Task: estimate the DFT (PBE) result for ZrSiC2 (space group P63mc) (+1% biaxial strain in the (0001) plane).
Answer: theoretical band gap 0.88 eV

Task: estimate the DFT (PBEsol) result for Sr2PbSnO6 (space group P4/mmm) (remark: doubtful).
Answer: electronic DOS in a window of about ±0.2 eV centered on the Fermi energy 0.024 states/eV per atom